DFT results

[r2SCAN+rVV10, an upper bound] Ca3Ga4O9 (Cmm2): barrier to reversing the polarisation = 254.4 meV per atom